DFT results

compound	system	functional	remark	result
α-cristobalite SiO2(101) with 4.9 single silanols per nm²	etch step (*O)Si(OH)3 + HCOOH(g) → *OH + Si(OCHO)(OH)3(g) (HCOOH breaking the last Si-O back bond; once the site has reacted with 2 H2O), 1.63 nm² cell	r2SCAN+rVV10	-	E<sub>HOMO</sub> − E<sub>vac</sub> of the slab (after the step, any gaseous product desorbed) -7.86 eV; bottom of the slab's unoccupied states relative to vacuum at the end of the step, with any evolved gas removed -1.39 eV; outward surface dipole change per cell from before to after the step, with any gas-phase product removed 0.27 e Å
H-terminated Si(100)-(2×1) with one H per dimer atom	reaction Si-H* + SiHCl3 → Si-Cl* + SiH2Cl2 (ligand's swap with surface hydrogen), cell area 1.18 nm²	r2SCAN+rVV10	its k-points omit Γ, so the gap may be too wide	top of the slab's occupied states referenced to vacuum before the step -5.25 eV; vacuum-referenced LUMO level of the slab prior to the reaction -3.56 eV; E<sub>HOMO</sub> − E<sub>vac</sub> of the slab after the reaction step with any gaseous product removed -5.46 eV
β-Si<sub>3</sub>N<sub>4</sub>(0001) with OH and NH coverages of 6.0 and 6.0 nm⁻²	etch step (*N)SiF3 + HF(g) + HF(g) → *NH + HF(g) + SiF4(g) (HF breaking the last Si-N back bond, with a second HF as the proton's relay; once the site has reacted with 2 HF), cell area 1.50 nm²	r2SCAN+rVV10	one edge is a state of the slab's back; the surface is metastable, as it has a lower form	highest occupied orbital energy of the initial slab on the absolute vacuum scale -6.47 eV; E<sub>LUMO</sub> − E<sub>vac</sub> of the slab before reaction -1.87 eV